We ran r2SCAN+rVV10 on a CuInP₂S₆-type AgGaP₂S₆ monolayer (optimized after seeding polar displacements) (remark: this method missed its lab check; it has no polar well) and found that its height of the mobile cation above the layer's middle is -0.002 Å.